DFT results

When the (211) surface of Ta2NbRu (Fm-3m) is calculated with r2SCAN meta-GGA, the vacuum work function is 3.92 eV.